Simulation summary

MgZn5O6 (#156), Al substituting for Zn (site 1 of 5), 1 in 15 by DFT-PBE -> unit cell dimension a 3.288 Å, unit-cell parameter c 15.82 Å, mean dopant–neighbour distance over the 4 closest atoms 1.817 Å, lattice volume change on a per-atom basis -0.204 %
Hg3O2Cl2 (#14), (010) surface, 10.6 Å film by HSE06@PBE (remark: doubtful: the cells may differ in a second way, such as a distortion that only some of them made, so their differences needn't come from the stated change) -> E_vac − E_CBM 5.08 eV
Li2SnN2 (#164) by hybrid DFT (HSE06) -> calculated lowest direct bandgap 3.453 eV
Ge6SeTe5 (#8) by rSCAN -> calculated largest gap near EF 0.588 eV, calculated E_gap (HOMO-LUMO) 0.588 eV